Simulation summary

According to DFT (PBEsol), a slab cut parallel to the (100) plane of In₅Ti₂ (thickness ≈ 10 Å, Cd substituted for the outermost In) has an E_vac − E_F of 3.99 eV. At the rMS-RPBEl level, Al₇C₄GeO₄ (space group R3m, rhombohedral) (intermediate pair) (remark: doubtful: it includes the strain energy of another functional's geometry) shows a pair interaction energy (negative = attractive) of -1.496 eV. At the r2SCAN+D3(BJ)-ATM level, Au₆BaGe (space group R3̄m, rhombohedral) shows a ΔH_f of -0.31 eV atom⁻¹. According to hybrid DFT (HSE06), AuCa₂Pt(110) (space group P2₁/m, monoclinic) (10.2 Å thin film) has a calculated energy gap of 0.00 eV. According to DFT (r2SCAN), F₆Li₂Te (space group P3̄1m, trigonal) has a directional harmonic mean hole mass ⟨1/m_h*⟩⁻¹ of 1.416 m0, a shear modulus (VRH average) of 34.87 GPa, an E_Hill of 88.06 GPa, a C11 of 98.85 GPa and a C12 of 34.19 GPa. At the MS0 level, GaSc₃(101̄0) (space group P6₃/mmc, hexagonal) (10.7 Å thin film) (remark: doubtful: it includes the strain energy of another functional's geometry) shows a surface energy σ of 1.39 J/m2. According to DFT (PBEsol), MoPt₂Si₃ (space group Pmc2₁, orthorhombic) has an electronic DOS in a window of about ±0.4 eV centered on the Fermi energy of 0.213 states/eV per atom. According to hybrid DFT (HSE06), CaGePt(001) (space group P2₁/c, monoclinic) (10.5 Å thin film) (remark: doubtful: it includes the strain energy of another functional's geometry) has a surface energy σ of 1.35 J/m2. At the HISS level, PdTlYb (space group P31m, trigonal) shows an electronic DOS in a window of about ±0.4 eV centered on the Fermi energy of 0.373 states/eV per atom. According to SOGGA, ordered YTa₁.₅Nb₀.₅Ge₂ (space group C222, orthorhombic) has a calculated energy gap of 0.00 eV. At the DFT (PBEsol) level, ordered InP₀.₅As₀.₅(100) (space group Pmn2₁, orthorhombic) (6.3 Å thin film) shows a surface energy σ of 0.67 J/m2. At the DFT (r2SCAN) level, AuIn₃Sr (space group Fmm2, orthorhombic) shows a V/N of 26.4 A^3/atom. According to hybrid DFT (HSE06), a Te-on-Se substitution in Cd₂MgSSe₂ (space group Cmc2₁, orthorhombic) (on 1 of 12 sublattice sites) has a calculated maximum bandgap in the neighbourhood of the Fermi energy of 2.325 eV and a calculated energy of the lowest unoccupied state relative to the highest occupied state of 2.325 eV. At the HISS+SOC level, As₄Ba₃Si₂(001) (space group C2/c, monoclinic) (9.7 Å thin film) shows an electron affinity χ of 2.68 eV. According to BEEF-vdW, a Cd-on-Cu substitution in Co₂CuHf₃ (space group P4/mmm, tetragonal) (on 1 of 4 sublattice sites) (remark: doubtful: it includes the strain energy of another functional's geometry) has a ΔE_sub of 0.79 eV. At the BLYP level, Rh substituting for Mg in akimotoite (MgSiO3) (space group R-3) (1 in 14) shows a calculated maximum bandgap in the neighbourhood of the Fermi energy of 1.998 eV and a calculated energy of the lowest unoccupied state relative to the highest occupied state of 0.000 eV. Measurements on undoped MgSiO3 (enstatite, Pbca) find a band gap of 8.8 eV (300 K, normal-incidence specular reflectance). At the hybrid DFT (HSE06) level, a neutral Te-site vacancy (site 7 of 7) in Cd₆Te₇Zn (space group R3m, rhombohedral) (cell size N_atoms = 42) shows a calculated maximum bandgap in the neighbourhood of the Fermi energy of 1.535 eV and a calculated energy of the lowest unoccupied state relative to the highest occupied state of 1.535 eV. According to r2SCAN+D4, MgS₂(112̄0) (space group R3̄m, rhombohedral) (9.8 Å thin film) has a calculated energy gap of 1.46 eV. At the DFT (r2SCAN) level, Al₄Cu₂Ti₃(110) (space group C2/m, monoclinic) (11.2 Å thin film) shows a surface energy σ of 2.06 J/m2. According to DFT (PBEsol), a slab cut parallel to the (112̄0) plane of AgPt₂ (≈12-Å-thick layer, film plane {110} in the underlying cubic frame) has an electronic DOS in a window of about ±0.2 eV centered on the Fermi energy of 1.159 states/eV per atom. According to DFT (LDA), ScZrN (space group P3m1) has an electronic DOS in a window of about ±0.4 eV centered on the Fermi energy of 0.790 states/eV per atom. According to DFT (r2SCAN), a Co-on-Zn substitution (5-fold site) in AgAu₄Sr₂Zn₃ (space group C222, orthorhombic) (on 1 of 9 sublattice sites) has an electronic DOS in a window of about ±0.4 eV centered on the Fermi energy of 0.388 states/eV per atom, a spin polarization near the Fermi level of -3.49 %, a total spin moment per cell of 1.922 μ_B and a largest single-site spin moment (m_max) of 1.985 μ_B. At the SevenNet-0 (machine-learned potential) level, SeTa₂Te₂ (space group C2/m, monoclinic) (remark: doubtful: it includes the strain energy of another functional's geometry) shows a ΔH_f of -0.52 eV atom⁻¹. According to DFT (PBEsol), Cd5ZnS2Te4 (space group Pm) has a calculated maximum bandgap in the neighbourhood of the Fermi energy of 0.388 eV and a calculated energy of the lowest unoccupied state relative to the highest occupied state of 0.388 eV. At the hybrid DFT (HSE06) level, the (11-20) surface of InAl3As3Sb (space group R3m) (10.4 Å film) shows a calculated energy gap of 1.23 eV. According to DFT (PBEsol), Ir₂Lu₅(110) (space group C2/c, monoclinic) (11.6 Å thin film) has a surface energy σ of 1.37 J/m2. According to rMS-RPBEl, Au₄Pd₃Y (space group C2/m, monoclinic) has an electronic DOS in a window of about ±0.4 eV centered on the Fermi energy of 0.497 states/eV per atom. At the GAM level, the neutral B interstitial in Hf₄N₈Zr₃ (space group C2/m, monoclinic) (cell size N_atoms = 30) shows an electronic DOS in a window of about ±0.4 eV centered on the Fermi energy of 0.268 states/eV per atom. According to SevenNet-l3i5 (machine-learned potential), Ga substituting for Al (5-fold site) in BaAuAl6 (space group P4/mmm) (1 in 24) has a ΔE_sub of -0.47 eV. According to r2SCAN+SOC, Sc4GaC2Sb (space group P-6m2) has an electronic DOS in a window of about ±0.4 eV centered on the Fermi energy of 0.321 states/eV per atom. At the r2SCAN+rVV10 level, a neutral Fe vacancy in MnFe2Rh9 (space group P4/mmm) (48-atom cell, from the pure elements) (remark: not the ground state; doubtful: it includes the strain energy of another functional's geometry) shows an energy of formation of 2.61 eV. According to hybrid DFT (HSE06), a Se-on-O substitution in scheelite-type LuO₄V (6.25% Se doping) has a lattice parameter a of 5.080 Å, a unit cell dimension c of 11.31 Å, a mean nearest-neighbor distance d_NN of the dopant site of 2.252 Å and a relative variation of the volume per atom of 6.848 %.